DFT results

[PET-OMAD-S (machine-learned potential)] TiTa4 (space group R-3m): bulk modulus = 161 GPa
[GGA-PBEsol] cubic Ag1 Au1 Ba1 Sr1 (space group F4̄3m): bulk modulus = 36 GPa
[EAM (force field)] TiMo2Al (space group Ama2): bulk modulus = 167 GPa
[r2SCAN meta-GGA] tetragonal ordered In₀.₂Ga₀.₄Al₀.₄P (space group I4̄m2): bulk modulus = 85 GPa
[HSE06 hybrid DFT] MgLa2TlN (space group P4/mmm): bulk modulus = 73 GPa
[GGA-PBEsol] monoclinic Pt1 S4 Sn1 (space group P2/m): bulk modulus = 93 GPa
[PET-OMat-S (machine-learned potential)] tetragonal Ag1 In2 P1 Se2 (space group I4̄m2): bulk modulus = 48 GPa
[r2SCAN meta-GGA] orthorhombic ordered In₀.₅Ga₀.₅P₀.₅Sb₀.₅ (space group P222₁): bulk modulus = 59 GPa